With DFT (r2SCAN), we obtain for sodium molybdenum selenide (NaMoSe₂) (space group #2) a calculated density of 5.73 g/cm³, an E_hull (compound itself excluded from the hull) of 82 meV atom⁻¹ and a cohesion energy of 3.77 eV per atom. Calculations on MgHfO3 (space group R3c) with PBE0 yield a formation energy of -3.29 eV per atom. With r2SCAN+D4, we obtain for (C₂H₆O)₂(Cl₂) (space group #12) a magnetic moment of 0.00 μB/atom. With DFT (r2SCAN), we obtain for thallium chromium selenide (TlCr₃Se₅) (space group #12) an energy of bipolar splitting of 0.00 eV. Calculations on molybdenum nickel arsenide (MoNiAs) (space group #189) with DFT (PBE) yield a formation energy of -0.20 eV per atom. With a learned potential, which relaxed it where DFT didn't, we obtain for lithium aluminum sulfide (LiAlS₂) (space group #152) a volume V from ML-potential-only geometry optimization of 18.94 Å3/atom, a MLIP formation energy of the MLIP-relaxed structure of -1.439 eV per atom and a MLIP E_hull (MLIP-relaxed structure) of 94 meV atom⁻¹. Calculations on Sc₆NiRuGa intermetallic (space group #71) with DFT (r2SCAN) yield a formation energy of -0.46 eV per atom. Calculations on vanadium technetium chloride (VTcCl₆) (space group #5) with HSE06+D3 yield a magnetic moment of 0.00 μB/atom. Calculations on Hf2VN3 (space group C2/m) with DFT (r2SCAN) yield a bulk modulus B0 of 256 GPa. Calculations on CeRu3Si2 (space group Cccm) with DFT (r2SCAN) (remark: the magnetic order is undecided) yield a maximum on-site magnetic moment of 0.59 μ_B, a magnetisation μ0M of 0.05 T, a magnitude of the spin polarization at the Fermi level of 38 % and an energy change from FM to the most stable non-FM ordering of 4 meV per magnetic atom. With DFT (r2SCAN), we obtain for cesium scandium tin oxide (Cs₂Sc₂Sn₃O₁₀) (space group #12) a bulk modulus B0 of 104 GPa. Calculations on thallium gallium fluoride (Tl₃GaF₆) (space group #148) with DFT (PBE) yield a calculated density of 6.89 g/cm³, an E_hull (compound itself excluded from the hull) of 1 meV atom⁻¹ and a cohesion energy of 3.72 eV per atom.